compound & system & functional & remark & quadrupole coupling eQVzz/h of ⁴⁵Sc [MHz] \\
\hline
wurtzite gallium nitride & Sc-F pair (Sc$_{\mathrm{Ga}}$–F$_{\mathrm{i}}$), charge 0, spin 1/2, about Cs symmetry, nucleus: Sc with 1 F at 1.94 Å and 4 N at 2.04 to 2.46 Å, part of the defect, 3.12 Å from the atom with the most spin & PBEsol on HSE06 geometries & not checked against measurements; this charge is never the stable one & -50.4 \\